At the LDA (SIESTA, on a learned potential's structure, single-ζ) level, a Σ11(113) copper grain boundary containing an interstitial oxygen impurity at site 1 shows a specific resistance of 1.687 fΩ m².